{"compound": "Nb3Au", "space_group": "Pm-3n", "method": "optPBE-vdW", "formation enthalpy [eV per atom]": -0.1}
{"compound": "Zr3TiO", "space_group": "Pm-3m", "method": "HSE06", "formation enthalpy [eV per atom]": -1.1}
{"compound": "K5PS", "space_group": "P4/mmm, No. 123", "method": "PBEsol", "formation enthalpy [eV per atom]": -0.6}
{"compound": "AuSbSe2", "space_group": "R-3m, No. 166", "method": "r²SCAN", "formation enthalpy [eV per atom]": -0.1}
{"compound": "Ti2Mo2C3", "space_group": "C2/m, No. 12", "method": "OFR2", "remark": "doubtful: it includes the strain energy of another functional's geometry", "formation enthalpy [eV per atom]": -0.7}
{"compound": "NiCoO2", "space_group": "R-3m, No. 166", "method": "MS-PBEl", "formation enthalpy [eV per atom]": -1.0}
{"compound": "MoPbO2", "space_group": "C2/m, No. 12", "method": "LDA", "remark": "doubtful: it includes the strain energy of another functional's geometry", "formation enthalpy [eV per atom]": -1.2}
{"compound": "HfAgCu", "space_group": "P4/nmm, No. 129", "method": "PET-OMat-S (machine-learned potential)", "formation enthalpy [eV per atom]": -0.1}
{"compound": "BeCd4Se5", "space_group": "I-4", "method": "optB88-vdW", "remark": "doubtful: it includes the strain energy of another functional's geometry", "formation enthalpy [eV per atom]": -0.6}
{"compound": "ZrNbAl4", "space_group": "F-43m, No. 216", "method": "SCAN+rVV10", "formation enthalpy [eV per atom]": -0.5}
{"compound": "La2Rh4ZnGe3", "space_group": "P-4m2, No. 115", "method": "AM05", "remark": "doubtful: it includes the strain energy of another functional's geometry", "formation enthalpy [eV per atom]": -0.8}
{"compound": "Cs2RbIrH6", "space_group": "Fm-3m", "method": "RPA@r2SCAN", "formation enthalpy [eV per atom]": -0.4}
{"compound": "VPtGa", "space_group": "P-62m, No. 189", "method": "r²SCAN", "formation enthalpy [eV per atom]": -0.5}
{"compound": "Ti3Ge", "space_group": "Cmcm, No. 63", "method": "r2SCAN+rVV10", "formation enthalpy [eV per atom]": -0.5}
{"compound": "NaLiSe", "space_group": "P4/nmm, No. 129", "method": "PET-OMat-S+D3(BJ) (machine-learned potential)", "formation enthalpy [eV per atom]": -1.2}
{"compound": "Hf3C2", "space_group": "R3m, No. 160", "method": "PBEsol", "formation enthalpy [eV per atom]": -0.8}
{"compound": "ZrTiIr6", "space_group": "P4/mmm, No. 123", "method": "r²SCAN", "formation enthalpy [eV per atom]": -0.8}
{"compound": "Ga5In2As4Sb3", "space_group": "R3m, No. 160", "method": "PBEsol", "formation enthalpy [eV per atom]": -0.2}
{"compound": "KRhTe2", "space_group": "P-3m1, No. 164", "method": "optB86b-vdW", "formation enthalpy [eV per atom]": -0.6}
{"compound": "NaLi3O2", "space_group": "Pn-3m", "method": "PBEsol", "formation enthalpy [eV per atom]": -1.6}
{"compound": "CdZnSSe", "space_group": "P3m1, No. 156", "method": "r²SCAN", "formation enthalpy [eV per atom]": -0.8}
{"compound": "V2RhC", "space_group": "R3m", "method": "r2SCAN+SOC", "formation enthalpy [eV per atom]": -0.6}
{"compound": "TaVN2", "space_group": "P31m", "method": "PBEsol", "formation enthalpy [eV per atom]": -1.2}
{"compound": "TiV3Mo2Ru2N4", "space_group": "C2, No. 5", "method": "PBEsol", "remark": "doubtful: it relaxed to a cell whose proportions differ from the given one's by over 8%", "formation enthalpy [eV per atom]": -0.6}
{"compound": "NiWS4", "space_group": "P2/c, No. 13", "method": "PBEsol", "formation enthalpy [eV per atom]": -0.4}
{"compound": "HgCd5S2Te4", "space_group": "P3m1, No. 156", "method": "PBEsol", "formation enthalpy [eV per atom]": -0.4}
{"compound": "In3Al2As5", "space_group": "R3m, No. 160", "method": "r2SCAN+D3(BJ)-ATM", "remark": "doubtful: it includes the strain energy of another functional's geometry", "formation enthalpy [eV per atom]": -0.4}
{"compound": "ScLiSe2", "space_group": "R3m", "method": "optB88-vdW", "formation enthalpy [eV per atom]": -1.6}
{"compound": "CdHg3ZnTe5", "space_group": "R3m, No. 160", "method": "SCAN+rVV10", "remark": "doubtful: the cell isn't fully relaxed", "formation enthalpy [eV per atom]": -0.2}
{"compound": "Zr5Zn", "space_group": "P4/mmm, No. 123", "method": "MACE-MPA-0 (machine-learned potential)", "formation enthalpy [eV per atom]": -0.1}
{"compound": "Sc2VMoGa2", "space_group": "P-4m2, No. 115", "method": "r²SCAN", "formation enthalpy [eV per atom]": -0.4}
{"compound": "Ga5P4As", "space_group": "I-4m2, No. 119", "method": "PET-OMAD-S (machine-learned potential)", "formation enthalpy [eV per atom]": -0.4}